DFT results

Crystal  Symmetry  Case  Method  Result  measured
PtCuAl6  P4/mmm  -  DFT-LDA  density of states within about 0.2 eV of the Fermi level 0.391 states/eV per atom  -
orthorhombic ordered Ta₀.₂₅Nb₀.₇₅N  Cmm2, orthorhombic  -  optPBE-vdW  density of states within about 0.2 eV of the Fermi level 0.092 states/eV per atom  -
monoclinic Ta₂Nb₇  C2/m, monoclinic  biaxial ε_∥ = -1%, (100) plane  r2SCAN+SOC  density of states within about 0.2 eV of the Fermi level 1.394 states/eV per atom  -
orthorhombic W₂RuAg  Cmmm, orthorhombic  -  SOGGA11  density of states within about 0.2 eV of the Fermi level 0.663 states/eV per atom  -
tetragonal Cu₂InCoSe₄  I4̄2m, tetragonal  -  r2SCAN meta-GGA  density of states within about 0.2 eV of the Fermi level 0.469 states/eV per atom; spin polarisation near the Fermi level 44.19 %; largest spin moment on one atom 2.233 μB  -
cubic TiNb₃  Fm3̄m, cubic  -  DFT (PBEsol)  density of states within about 0.2 eV of the Fermi level 1.732 states/eV per atom; mean Fermi velocity 4.193 10⁵ m/s; shear modulus (Hill average) 25.04 GPa; Young's modulus (Hill average) 71.46 GPa; elastic constant C11 221.2 GPa; elastic constant C12 134.1 GPa  Ti0.25Nb0.75 (alloy, Im-3m): Young's modulus 104 GPa (298 K, dynamic impact)
hexagonal HfSe  P6̄m2, hexagonal  constrained to the TiSe lattice  LAK  density of states within about 0.2 eV of the Fermi level 0.070 states/eV per atom  -
cubic Ti₆Al₂N  Fm3̄m, cubic  -  r2SCAN meta-GGA  density of states within about 0.2 eV of the Fermi level 1.263 states/eV per atom  -
cubic platinum digermanide (PtGe₂)  Fm3̄m, cubic  -  r2SCAN meta-GGA  density of states within about 0.2 eV of the Fermi level 0.395 states/eV per atom; mean Fermi velocity 7.694 10⁵ m/s; Drude plasma energy (mean over directions) 6.243 eV; resistivity times mean free path, ρλ (mean over directions) 11.53 10⁻¹⁶ Ω m²  -
hexagonal Ca₂InCuP₂  P6̄m2, hexagonal  constrained to the Ca₂AuCuP₂ lattice  DFT-LDA  density of states within about 0.2 eV of the Fermi level 0.452 states/eV per atom  -
hexagonal ordered Sn₀.₅Ge₀.₅  P6̄m2, hexagonal  ε_[0001] = +0.75%, uniaxial  HSE06 hybrid DFT  density of states within about 0.2 eV of the Fermi level 0.012 states/eV per atom  -
orthorhombic Nb₃Mo₃NiAl  Pmm2, orthorhombic  -  r2SCAN meta-GGA  density of states within about 0.2 eV of the Fermi level 1.163 states/eV per atom  -